Simulation summary

an O dangling bond (backed by one Si) near the interface of SiO2 on Si(111) (model 2), 0.7 Å into the amorphous SiO2 from interface 2, total charge 0, reaction: O-H → bare O + H in a nearby bond; RPBE + transition-state theory with a kT/h prefactor (remark: one path at one site in one model; not checked against measurements); log10 kf (kf in s⁻¹, ZPE-corrected) at 125 °C: -18.1; log10 kf (kf in s⁻¹, ZPE-corrected) at 400 °C: -5.2; log10 of the ZPE-corrected reverse rate constant in s⁻¹ at 125 °C: 5.2; log10 of the ZPE-corrected reverse rate constant in s⁻¹ at 400 °C: 8.6
O dangling bond (backed by one Ge) near the interface of GeO2 on Ge(110), 1.8 Å into the amorphous GeO2 from interface 1, total charge 0, reaction: O-H → bare O + H in a nearby bond; RPBE + transition-state theory with a kT/h prefactor (remark: one path at one site in one model; not checked against measurements); log10 kf (kf in s⁻¹, ZPE-corrected) at 125 °C: -20.1; log10 kf (kf in s⁻¹, ZPE-corrected) at 400 °C: -6.4; log10 of the ZPE-corrected reverse rate constant in s⁻¹ at 125 °C: 3.9; log10 of the ZPE-corrected reverse rate constant in s⁻¹ at 400 °C: 7.8